Simulation summary

r²SCAN+rVV10 predicts that cubic YMg(110) deposited on orthorhombic yttrium fluoride (010) has a shortest distance across of 2.04 Å and an interface dipole of 0.61 eV. r²SCAN predicts that largely disordered strontium/a-ZrO2, with 2 O/nm² at the interface (remark: a learned potential made the glass; this method failed its lab check) has an effective work function of 3.428 eV. r²SCAN+rVV10 with HSE06 band edges predicts that a film of cubic lithium selenide (111) on rhombohedral barium hexafluorostannate (11-20) has a valence offset (film less substrate) of 6.02 eV and a conduction offset (film less substrate) of 1.95 eV. a dielectric-dependent hybrid+SOC predicts that the β-In0.5Al1.5O3/β-AlGa0.5In0.5O3 heterojunction, (001) orientation, at the in-plane lattice constant of β-In0.5Al1.5O3 (remark: this method failed a lab check: barrier for holes) has a hole barrier from the first layer into the second of -0.309 eV. r²SCAN+rVV10 with dielectric-dependent hybrid r²SCAN band edges gives a film of tetragonal AlInAs2(112) [zincblende (110)] on tetragonal silver indium sulfide (110), coincidence cell 3 (remark: not checked against measurements) a valence offset (film less substrate) of 0.86 eV and a conduction offset (film less substrate) of 0.70 eV. r²SCAN+rVV10 gives hexagonal zirconium diboride (11-20) deposited on rosiaite-type lead metaantimonate (10-12) (remark: this method failed a lab check: work of separation) a work of separation of 3.27 J/m². r²SCAN+rVV10 gives the interface between copper(001) and SnO2-terminated cubic perovskite-structured barium stannate (001) a spacing of 1.81 Å. r²SCAN+rVV10 predicts that a film of tetragonal InGaP2(100) [zincblende (110)] on tetragonal Ga2AsP(112) [zincblende (110)], coincidence cell 4 (remark: not checked against measurements) has a valence offset (film less substrate) of -0.13 eV and a conduction offset (film less substrate) of -0.13 eV. r²SCAN with HSE06 band edges predicts that TaPd2 on N-terminated diamond(110) (remark: this method failed its lab check) has an electron barrier of 2.72 eV and a hole barrier of 2.58 eV. r²SCAN+rVV10 predicts that L12 NbRh3(110) deposited on orthorhombic ScAlN2(110) [wurtzite (10-10)] has a shortest distance across of 2.05 Å and an interface dipole of 1.13 eV. r²SCAN+rVV10 with HSE06 band edges predicts that P63/mmc WSe2(0001) on Fm-3m CaF2(111) has a valence offset (film less substrate) of 4.50 eV and a conduction offset (film less substrate) of -3.58 eV. r²SCAN+rVV10 with HSE06 band edges gives Pm-3m YAg(100) on I41/amd In2S3(001) (remark: this method failed a lab check: a barrier's change between two metals on one substrate) an electron barrier of -0.17 eV and a hole barrier of 2.10 eV. r²SCAN+rVV10 gives monoclinic titanium monoxide (20-1) deposited on orthorhombic calcium metaborate (101) (remark: this method failed a lab check: work of separation) a work of separation of 1.31 J/m². r²SCAN+rVV10 gives the cadmium(0001)/single-layer germanium monosulfide junction a unrelaxed work of separation of 0.497 J/m², a spacing of 3.093 Å, a work function of the contact of 3.889 eV and a change of vacuum level on adding the sheet of 0.111 eV. r²SCAN predicts that TiSi on Si(001), with segregated In has an interface energy of 1.57 J/m². r²SCAN+rVV10 gives the interface between indium(101) and titanium dioxide (110) (brookite type) a spacing of 2.20 Å.